Task: estimate the r2SCAN meta-GGA result for Ba₂Ca₃Zn₂ (space group Cmmm, orthorhombic).
Answer: ΔHf -0.11 eV atom⁻¹